Calculated properties

Q: What does DFT-PBEsol give for In₆P₅As [Cm, #8]?
A: The electron effective mass m* is 0.03 m₀.

Task: estimate the DFT-PBEsol result for the (001) facet of B20 manganese silicide (film 4.5 angstroms in thickness).
Answer: nearest-neighbor distance averaged over all atoms 2.333 Å, separation of the film's two opposite outermost atomic planes 2.983 Å and shortest interatomic distance 2.302 Å

Task: estimate the HSEsol result for the (0001) facet of SrCd₂As₂ [P-3m1, #164] (film 7.3 angstroms in thickness).
Answer: computed minimum direct energy gap 1.029 eV

Task: estimate the DFT (LDA) result for the (11-20) facet of TiNbC₂ [R-3m, #166] (film 9.3 angstroms in thickness).
Answer: computed E_g 0.00 eV

Q: What does MACE-MPA-0 (machine-learned potential) give for BaSrSb6 [P4/mmm]?
A: The E_form is -0.41 eV/atom.

Q: What does HSE06@PBE give for the (010) facet of Ga₂GeSiO₇ [Cm, #8] (film 8.2 angstroms in thickness)?
A: The IP is 9.07 eV.

Task: estimate the PBE+D3(BJ) result for the Cl_S defect in ZrHfS₂Se₂ [P-3m1, #164] (substituted fraction x = 1/8).
Answer: energy of substitution -0.23 eV

Task: estimate the PBE+D3(BJ) result for CuPt-ordered GaAlAs₂ (remark: doubtful: it includes the strain energy of another functional's geometry).
Answer: E_form -0.35 eV/atom

Task: estimate the DFT-PBE result for In₂Ga₂SbP₃ [Cmm2, #35].
Answer: Voigt–Reuss–Hill shear modulus 32.65 GPa, Young's modulus (Voigt–Reuss–Hill average) 82.29 GPa, maximum zone-centre phonon frequency ω_max of the modelled cell 307.6 1/cm, mixing energy relative to In₄SbP₃ and Ga₄SbP₃ in the P-43m structure 20.99 meV atom⁻¹, Poisson's ratio ν_H in the Hill approximation 0.260 and H_V (empirical estimate) 4.930 GPa

Task: estimate the DFT (LDA) result for a (110) thin film of lead sulphide (ca. 8 Å thick).
Answer: CBM depth below vacuum 3.68 eV

Task: estimate the MACE-MPA-0 (machine-learned potential) result for Mg₂Zn₃CdO₆ [Cm, #8].
Answer: E_form -1.88 eV/atom

Q: What does rSCAN give for the (10-11) facet of CaMg₂Sb₂ [P-3m1, #164] (film 7.1 angstroms in thickness)?
A: The CBM depth below vacuum is 3.78 eV.

Task: estimate the DFT-PBEsol result for the (110) facet of indium sesquioxide [C2/m, #12] (film 9.5 angstroms in thickness).
Answer: E_surf 1.28 J/m2

Task: estimate the PBE0@PBE result for BaSr₇Zn₄S₁₂ [Pm, #6].
Answer: computed E_g 4.10 eV

Task: estimate the DFT-PBE result for the (110) facet of NbNO [I4₁md, #109] (film 5.6 angstroms in thickness).
Answer: CBM depth below vacuum 4.49 eV

Q: What does PBE+D3 give for the (110) facet of indium monoantimonide (film 7.0 angstroms in thickness)?
A: The IP is 4.43 eV.
Experiment gives it an ionisation energy of 4.77 eV (single crystal, (110) face, 300 K, p-type, 5e14 cm-3, photoelectric emission).